Calculations on substitutional C on the O site in an a-HfO2/a-SiO2 stack between TiN(001) electrodes with an excess of 1.7 O per nm² (in the electrode's outer plane at interface 2 (with the amorphous SiO2), at a site bonded to 1 Si + 1 Ti, 8.6×10¹³ per cm²) with DFT (PBEsol) (remark: one site in one model; the defect moves or rebonds away from this site; includes a wider rearrangement of the stack; only its sign was checked against measurements) yield a shift of the electron barrier (positive if the effective work function rises) of 0.06 eV.